Simulation summary

formula; case; functional; remark; log10 of the site-normalized net reaction rate in s⁻¹ at 150 °C, with competing channels neglected; log10 of the site-normalized net reaction rate in s⁻¹ at 250 °C, with competing channels neglected; log10 of the site-normalized net reaction rate in s⁻¹ at 350 °C, with competing channels neglected
amorphous HfO2 with 6.7 OH per nm²; "reaction [C8H17O3P]H* + Hf(NMe2)4 → [C8H17O3P]Hf(NMe2)3* + HNMe2 (Hf(NMe2)4 = tetrakis(dimethylamido)hafnium) at a full inhibitor layer of octylphosphonic acid (bound by OctPO3H2 + OH* → PC8H17O3* + H* + H2O; 5.0 per nm²), 1.19 nm² cell, gas at 10 Pa"; transition-state theory on r2SCAN+rVV10; "not checked against measurements; from a constrained structure, not a true saddle; one patch of a glass that a learned potential made; the final products' energy is unknown; the reference layer relaxed to a lower form; with estimated vibrations"; -86.4; -71.4; -61.1